Compound  Symmetry  Theory  Surface energy σ [J/m²]
Li₂CuO₂(013) slab  Immm, orthorhombic  r2SCAN+U+rVV10  1.02
Ca₂₄Mg₇PdO₃₂(111̄) slab  C2/m, monoclinic  DFT (r2SCAN)  1.18